DFT results

Q: What does HSE06 + SOC give for mobile holes (h⁺) in ordered Ga0.8Al0.2Sb in R3m?
A: The Seebeck coefficient at room temperature and a carrier concentration of 1e+18 cm⁻³ is 395 μV/K, the Seebeck coefficient at room temperature and a carrier concentration of 1e+19 cm⁻³ is 207 μV/K and the Seebeck coefficient at room temperature and a carrier concentration of 1e+20 cm⁻³ is 67 μV/K.

Q: What does r2SCAN meta-GGA give for tetragonal magnesium cobalt hydride?
A: The high-frequency dielectric constant is 7.02, the ionic contribution to the dielectric constant is 10.7, the index of refraction (n) is 2.65, the optical birefringence is 0.378, the below-bandgap Fresnel reflectance is 0.204 and the clamped-ion polarisability is 10.2 Å³ per formula unit.